Computed values

* InGa7Sb8 (F-43m), interstitial Co: r2SCAN+rVV10 binding energy for single-Co insertion -2.35 eV, volume occupied by a single inserted Co atom 21.3 Å^3, change in total magnetic moment of the cell on adding one Co atom 1.23 μ_B
* NiPSc (Pnma), Co_i center: r2SCAN (remark: with one Ni atom pushed out of its site, with the framework broken) binding energy for single-Co insertion -3.10 eV
* fct CoPt, Co_i center: r2SCAN (remark: with the framework broken) binding energy for single-Co insertion -2.34 eV
* Ti5TaC5 (C2/m), interstitial Co: r2SCAN binding energy for single-Co insertion -2.66 eV, volume occupied by a single inserted Co atom 8.4 Å^3, change in total magnetic moment of the cell on adding one Co atom 0.00 μ_B
* OZr3 (R32), Co_i center: r2SCAN binding energy for single-Co insertion -1.40 eV, volume occupied by a single inserted Co atom 12.0 Å^3, change in total magnetic moment of the cell on adding one Co atom 0.00 μ_B
* inverse spinel O4SnZn2 (Imma), Co_i center: r2SCAN (remark: may include the filling of a band) binding energy for single-Co insertion -3.15 eV
* C2SiV3 (P63/mmc), Co_i center: PBEsol binding energy for single-Co insertion -0.73 eV, volume occupied by a single inserted Co atom 10.2 Å^3, change in total magnetic moment of the cell on adding one Co atom 0.00 μ_B
* CaGd4O7 (P-1), Co_i center: r2SCAN binding energy for single-Co insertion -3.92 eV, volume occupied by a single inserted Co atom 3.3 Å^3, change in total magnetic moment of the cell on adding one Co atom 1 μ_B
* C2TaTi2 (C2/c), Co_i center: r2SCAN binding energy for single-Co insertion -2.23 eV, volume occupied by a single inserted Co atom 10.6 Å^3, change in total magnetic moment of the cell on adding one Co atom 0.00 μ_B
* Ge3SiTi2 (Pmma), Co_i center: r2SCAN binding energy for single-Co insertion -0.36 eV, volume occupied by a single inserted Co atom 12.4 Å^3, change in total magnetic moment of the cell on adding one Co atom 0.00 μ_B
* Hf5Si3N (P63/mcm), interstitial Co: PBEsol binding energy for single-Co insertion -1.98 eV, volume occupied by a single inserted Co atom 13.5 Å^3, change in total magnetic moment of the cell on adding one Co atom 0.00 μ_B
* La3Ni4O2P4 (I4/mmm), Co_i center: r2SCAN binding energy for single-Co insertion -2.26 eV, volume occupied by a single inserted Co atom 17.6 Å^3, change in total magnetic moment of the cell on adding one Co atom 0.00 μ_B